## monoclinic InAl₂BP₄ in Cm, neutral P-site vacancy (site 3 of 4), 32-atom supercell
r²SCAN results
remark: doubtful
net spin moment of the cell: 1.002 μB

## monoclinic Ga₇P₄As₃ in Cm, neutral Ga-site vacancy (site 6 of 7), 42-atom supercell
GGA-PBEsol results
remark: doubtful: the moment doesn't fit the electron count, so bands are partly filled on this k-mesh
net spin moment of the cell: 0.609 μB
largest spin moment on one atom: 0.120 μB

## orthorhombic Cs₂RbOCl in Cmcm, O-site P, substitution level 1/6
r2SCAN+D4 results
net spin moment of the cell: 1 μB
largest spin moment on one atom: 0.734 μB

## rhombohedral Ca₃Y₃AgS₈ in R3̄m, neutral Y-site vacancy, 30-atom supercell
DFT-LDA results
net spin moment of the cell: 0.990 μB
largest spin moment on one atom: 0.225 μB

## ε-iron monosilicide in P2₁3, Si-site Li, substitution level 1/16
optB88-vdW results
remark: doubtful: the moment doesn't fit the electron count, so bands are partly filled on this k-mesh
net spin moment of the cell: 3.276 μB
largest spin moment on one atom: 0.760 μB

## In3N2P in Cc, Ge substituting for P, 1 in 6
GGA-PBEsol results
remark: doubtful
net spin moment of the cell: 0.398 μB
largest spin moment on one atom: 0.089 μB

## monoclinic In₂B₅N₇ in Cm, B-site Si (site 4 of 5), substitution level 1/15
r²SCAN results
remark: doubtful
net spin moment of the cell: 0.926 μB

## MgZn2S3 in P63mc, neutral Zn vacancy (site 2 of 2), 36-atom cell
r²SCAN results
net spin moment of the cell: 2 μB
largest spin moment on one atom: 0.338 μB

## trigonal ordered Ga₀.₅Al₀.₅P in P3m1, neutral Al-site vacancy (site 3 of 4), 48-atom supercell
GGA-PBEsol results
net spin moment of the cell: 0.957 μB
largest spin moment on one atom: 0.280 μB

## triclinic Mg₂Ga₁₀B₃N₃P₁₂ in P1, short dopant–dopant distance
r²SCAN results
remark: doubtful
net spin moment of the cell: 0.284 μB
largest spin moment on one atom: 0.058 μB

## chalcopyrite silver indium sulfide in I4̄2d, Ag-site vanadium, substitution level 1/8
DFT-LDA results
remark: doubtful: the moment doesn't fit the electron count, so bands are partly filled on this k-mesh
net spin moment of the cell: 3.185 μB
largest spin moment on one atom: 2.994 μB

## cubic AlB₃N₄ in P4̄3m, neutral N-site vacancy, 64-atom supercell
DFT-LDA results
net spin moment of the cell: 1 μB
largest spin moment on one atom: 0.191 μB

## tetragonal ordered GaP₀.₇₅Sb₀.₂₅ in I4̄2m, neutral Sb-site vacancy, 32-atom supercell
AM05 results
remark: doubtful
net spin moment of the cell: 0.912 μB

## rhombohedral Ba₂LaTaO₆ in R3̄, O-site P, substitution level 1/18
optB88-vdW results
remark: doubtful: the moment doesn't fit the electron count, so bands are partly filled on this k-mesh
net spin moment of the cell: 0.604 μB
largest spin moment on one atom: 0.405 μB

## 4Hb-tantalum disulfide, Ta-site vanadium (site 1 of 2), substitution level 1/12
rVV10 results
remark: doubtful
net spin moment of the cell: 1.79 μB

## monoclinic ferric arsenate (FeAsO₄) in C2, neutral Fe-site vacancy, 24-atom supercell
r²SCAN results
net spin moment of the cell: 4 μB
largest spin moment on one atom: 3.896 μB

## AgAlSSe in I212121, P substituting for Se, 1 in 8
MVS results
net spin moment of the cell: 1.033 μB
largest spin moment on one atom: 0.240 μB

## monoclinic Cs₂TlAs in P2₁/m, Tl-site Hg, Hg doping level: 25%
r²SCAN results
remark: doubtful: the moment doesn't fit the electron count, so bands are partly filled on this k-mesh
net spin moment of the cell: 0.595 μB
largest spin moment on one atom: 0.049 μB

## monoclinic Fr₂Na₃Br₅ in C2/m, neutral interstitial H atom, 30-atom supercell
GGA-PBEsol results
net spin moment of the cell: 1 μB
largest spin moment on one atom: 0.661 μB

## Ba2NH in R3m, O substituting for N, 1 in 7
GGA-PBEsol results
remark: doubtful: the moment doesn't fit the electron count, so bands are partly filled on this k-mesh
net spin moment of the cell: 0.553 μB
largest spin moment on one atom: 0.008 μB

## monoclinic barium tungstate (BaWO₄) in C2/c, W-site As, substitution level 1/4
MS0 results
net spin moment of the cell: 1 μB
largest spin moment on one atom: 0.208 μB

## Ga7AlAsSb7 in R3m, neutral Al-on-Sb antisite (site 7 of 7), 48-atom cell
r2SCAN+D3(BJ) results
remark: doubtful
net spin moment of the cell: 0.382 μB
largest spin moment on one atom: 0.037 μB

## BaV3O8 in P21/m, F substituting for O (site 3 of 6), 1 in 32
r²SCAN results
net spin moment of the cell: 5 μB
largest spin moment on one atom: 0.770 μB

## hexagonal Ba₃AlN₃ in P6₃/m, neutral Al-site vacancy, 42-atom supercell
vdW-DF-cx results
net spin moment of the cell: 3 μB
largest spin moment on one atom: 0.485 μB

## GeBi2Te4 in R-3m, Ti substituting for Bi, 1 in 8
rVV10 results
net spin moment of the cell: 1 μB
largest spin moment on one atom: 0.865 μB

## monoclinic BaTiV₂O₈ in C2/m, O-site P (site 1 of 3), substitution level 1/32
r²SCAN results
net spin moment of the cell: 0.998 μB
largest spin moment on one atom: 0.185 μB

## LaFe2PN in Cmcm, As substituting for P, 1 in 6
r²SCAN results
remark: doubtful: the cells may be in different spin or electronic states, so their differences needn't come from the stated change
net spin moment of the cell: 28.69 μB

## columbite-type tin dioxide, Sn-site Ca, substitution level 1/8
AM05 results
net spin moment of the cell: 2 μB
largest spin moment on one atom: 0.365 μB

## rhombohedral molybdenum disulfide, Mo-site Rh, Rh doping level: 7.69%
PBEsol+SOC results
net spin moment of the cell: 2.959 μB
largest spin moment on one atom: 0.609 μB
largest orbital moment on one atom, in size: 0.010 μB

## Sr2Cu2HfSe5 in C2/m, Co substituting for Cu, 25% Co
SOGGA results
net spin moment of the cell: 2.007 μB
largest spin moment on one atom: 1.769 μB

## trigonal ordered Ge₁.₅Si₁.₅N₄ in P3, neutral Ge-site vacancy (site 1 of 2), 28-atom supercell
LAK results
net spin moment of the cell: 4 μB
largest spin moment on one atom: 0.699 μB

## PdSiS2Se in C2/m, As substituting for Se, 1 in 6
vdW-DF-C09 results
net spin moment of the cell: 0.998 μB
largest spin moment on one atom: 0.201 μB